First-principles data

According to DFT (r2SCAN), a neutral silicon vacancy defect (v_Si) (next to 6 Ti) in Ti5MoC4Si2 (P3m1) (48-atom cell) has a mean radial displacement of the defect's first coordination shell (positive outward) of 0.003 Å and a maximum host-atom displacement of 0.162 Å. According to DFT (r2SCAN), NiCuF6 (R-3) (remark: doubtful) has an average volume per atom of 10.8 Å³/atom. At the revTPSS level, CoTiO3 (R-3) shows a total magnetic moment per atom of 0.60 μB/atom. At the hybrid DFT (HSE06) level, a neutral cobalt vacancy defect (v_Co) (12-fold site) in Co9B2Si4 (I-42m) (30-atom cell) shows a D(E) averaged from about 0.4 eV below to about 0.4 eV above EF of 0.162 states/eV per atom, a spin polarization near the Fermi level of 47.91 %, a M_tot per cell of 15 μ_B and a max. atomic spin moment ms of 1.432 μ_B. According to PET-MAD-S 1.6 (machine-learned potential), a neutral Mo-on-Hf antisite in ScHfMo4 (F-43m) (24-atom cell, from the pure elements) has a formation energy of 1.35 eV. According to DFT-PBEsol, a (0 1 0)-oriented Sr2FeNbO6 surface (P2_1/c) (11.1 Å film) (remark: not the ground state) has a total magnetic moment per atom of 0.50 μB/atom. According to DFT-PBEsol, the (010) surface of V9Cu (Cmmm) (4.0 Å film) has a calculated band-gap energy of 0.00 eV. At the vdW-DF level, a tin-for-palladium substitution (Sn_Pd) in TiPd2 (I4/mmm) (1 in 18) (remark: doubtful: it includes the strain energy of another functional's geometry) shows an energy of substitution of 0.25 eV.